Calculated properties

rutile TiO2, substitutional cobalt impurity at the titanium site, q = 0, S = 1/2, approximately C1 symmetry by DD-PBE0 on HSE06 geometries (remark: a lower, rearranged state exists) => total spin population on the Co atoms 0.88 electrons, total spin population on the O atoms 0.14 electrons, total spin population on the Ti atoms -0.02 electrons